Q: What does DFT-PBEsol give for monoclinic Al6As2PSb3 (Cm, No. 8) (remark: doubtful: it includes the strain energy of another functional's geometry)?
A: The alloy formation enthalpy from the R3m parent compounds Al2AsSb and Al2PSb is -0.537 meV per atom.